First-principles data

With rev-vdW-DF2//r2SCAN+rVV10, we obtain for the removal of one surface atom as SiCl3(g) on initially clean Si(100)-p(2×2) with buckled dimers after adsorption of 5.1 HCl molecules per nm² (1.18 nm² cell) (remark: not checked against measurements; a rebuilt layer, which a real surface needn't reach; an upper bound) an energy of removal at the most favourable site found, using surface ligands where any are needed of 3.15 eV. With r2SCAN+rVV10, we obtain for the removal of one surface atom as CCl4(g) on 4H-SiC(000-1), with one H on each top C atom, after adsorbing 6.1 HCl per nm² (0.98 nm² cell) (remark: not checked against measurements; a rebuilt layer, which a real surface needn't reach; an upper bound; on the hexagonally stacked one of this polytype's two terraces) an energy of removal at the most favourable site found, using surface ligands where any are needed of 10.46 eV. With r2SCAN+rVV10, we obtain for the removal of one surface atom as GeCl4(g) on H-passivated Ge(111) (one H per top Ge atom) in which 4.8 H/nm² have been swapped for Cl (1.25 nm² cell) (remark: not checked against measurements; an upper bound) an energy of removal at the most favourable site found, using surface ligands where any are needed of 5.53 eV. Calculations on the removal of one surface atom as TiCl(g) on rearranged bare C54-TiSi2(001) carrying 7.7 adsorbed Cl per nm² (1.57 nm² cell) with r2SCAN+rVV10 (remark: not checked against measurements; a rebuilt layer, which a real surface needn't reach; an upper bound) yield an energy of removal at the most favourable site found, using surface ligands where any are needed of 5.43 eV.